Calculations on hexagonal Au2Pd3In in P-6m2 with hybrid DFT (HSE06) yield a volume of 17.1 Å3/atom. Calculations on Y2BiSbO8 in Cmmm with PET-OMAD-S (machine-learned potential) yield a volume of 13.8 Å3/atom. With PET-OMat-S (machine-learned potential), we obtain for triclinic NaAlSnTe3Se in P1 a volume of 36.8 Å3/atom. Calculations on trigonal LaLi2InO4 in P-3m1 with rev-vdW-DF2 yield a volume of 15.9 Å3/atom. With DFT-PBEsol, we obtain for Nb5Ga in P2/m (+1.5% uniaxial strain along [100]) (remark: doubtful: it relaxed to a cell whose proportions differ from the given one's by over 8%) a volume of 17.1 Å3/atom. Calculations on tetragonal InHfSb in P4/nmm with DFT (r2SCAN) yield a volume of 24.1 Å3/atom. Calculations on GaAl2N2As in I-4m2 with PET-OMat-S (machine-learned potential) yield a volume of 14.5 Å3/atom. With optB88-vdW+U, we obtain for CaCuO2 in P4/mmm a volume of 11.8 Å3/atom.